Computed values

compound	space group	system	theory	result
potassium copper tungsten sulfide (KCu3WS4)	P21	gap: HSE06, wavelength: 589, thickness: 500	an independent-particle absorption spectrum (r²SCAN, shifted to HSE06's gap)	calculated energy of the absorption threshold above the fundamental gap 0.96 eV; n at 589 nm 2.66; optical anisotropy Δn (589 nm) 0.551
rubidium gadolinium scandium oxide (Rb2GdScO4)	P2/m	gap: HSE06, wavelength: 589, thickness: 500	an independent-particle absorption spectrum (r²SCAN+rVV10, shifted to HSE06's gap)	calculated energy of the absorption threshold above the fundamental gap 0.26 eV; n at 589 nm 1.92; optical anisotropy Δn (589 nm) 0.084
silver aluminum tin telluride (AgAl23Sn12Te12)	P1	gap: own, wavelength: 1550, thickness: 500	DFT-r2SCAN	calculated energy of the absorption threshold above the fundamental gap 0.17 eV; calculated E_P at the smallest direct gap 0.11 eV; n at 1550 nm 3.73; optical anisotropy Δn (1550 nm) 0.367
PtCa8Ge15O40	P2	gap: own, wavelength: 589, thickness: 500	DFT-r2SCAN	calculated energy of the absorption threshold above the fundamental gap 0.38 eV; calculated E_P at the smallest direct gap 0.00 eV; n at 589 nm 1.92; optical anisotropy Δn (589 nm) 0.086
Cs2KYH6	Fm-3m	gap: HSE06, wavelength: 589, thickness: 500	an independent-particle absorption spectrum (r²SCAN, shifted to HSE06's gap)	calculated energy of the absorption threshold above the fundamental gap 0.00 eV; n at 589 nm 1.75; optical anisotropy Δn (589 nm) 0.000
Mg11As4Se5	I-4m2	gap: HSE06, wavelength: 589, thickness: 500	an independent-particle absorption spectrum (r²SCAN, shifted to HSE06's gap)	calculated energy of the absorption threshold above the fundamental gap 0.26 eV; n at 589 nm 2.57; optical anisotropy Δn (589 nm) 0.040
PdGe11O24	C2	gap: own, wavelength: 589, thickness: 500	DFT-r2SCAN	calculated energy of the absorption threshold above the fundamental gap 0.12 eV; calculated E_P at the smallest direct gap 0.00 eV; n at 589 nm 2.13; optical anisotropy Δn (589 nm) 0.061
strontium ruthenium hydride (Sr5Ru3H16)	R3m	gap: HSE06, wavelength: 589, thickness: 500	an independent-particle absorption spectrum (r²SCAN, shifted to HSE06's gap)	calculated energy of the absorption threshold above the fundamental gap 0.35 eV; n at 589 nm 2.13; optical anisotropy Δn (589 nm) 0.000